## Mn3Co7 (P4/mmm), (101) surface, 7.2 Å film
HSE06 results
remark: not the ground state
computed VBM–CBM gap: 0.00 eV

## BaPdGe (P213)
r2SCAN results
computed VBM–CBM gap: 0.00 eV